compound, symmetry, case, method, calculated band-gap energy [eV], observed
ordered Sn0.5Ge0.5O2, "Cmmm, no. 65", [100] axis strained uniaxially by -0.8%, HSE06@PBE, 2.40, -
Mg2SiO4, "P-3m1, no. 164", under an applied pressure of 7.5 GPa, r2SCAN, 6.02, "Mg2SiO4 (forsterite, Pnma) at ambient pressure: optical gap 7.5 eV (single crystal, onset of absorption, possibly excitonic, band gap may be higher, optical transmission)"
Si, -, -, GW (G₀W₀@PBE), 1.14, "band gap 1.1 eV (diamond structure, 0 K)"
HfSSe, "P3m1, no. 156", under an applied pressure of 0.5 GPa, GW (G₀W₀@PBE), 1.23, -
Ge2GaSbTe5, "Cm, no. 8", -, HSE06, 0.39, -
ordered Sc0.5Ga0.5N, "R-3m, no. 166", -, GW (G₀W₀@PBE), 2.64, -
K2As4S7, C2/c, -, MS2, 2.06, -
Sn2Ge2SSe3, "Pm, no. 6", -, GW (G₀W₀@PBE), 0.85, -